DFT results

crystal; system; theory; remark; core-level Si 2p3/2 binding energy (from the vacuum level of the adsorbate-free surface, calibrated to one measured line) [eV]; core-level Si 2p3/2 binding-energy shift (relative to the substrate's own line) [eV]; final-state (screening) part of the Si 2p3/2 shift (relative to the substrate's own line) [eV]
Si(100)-(2×1), with one Cl on each dimer atom; "surface Si atom (bonded to Cl and 3 Si; 1.9 Å below the adsorbate-free surface's top heavy atom) beside reacted Zr(NMe2)4 (split into C6H18ClN3Zr (with Cl from the slab, with no bond to the surface) and C2H6N (on Si)), coverage 0.85 per nm²"; r²SCAN ΔSCF on r²SCAN+rVV10 geometries; "its lab check passed, but had no case like this; other products may be lower; less sure, as electrons probably drifted into a level that the hole pulls down"; 105.90; 0.97; 0.23